Computed values

Crystal & Case & Functional & DOS near EF (about ±0.2 eV) [states/eV per atom] \\
\hline
CoNiSi2 & (010) surface slab, with a thickness of about 12 Å, orientation given in the ordered crystal's own axes & PW91 & 0.487 \\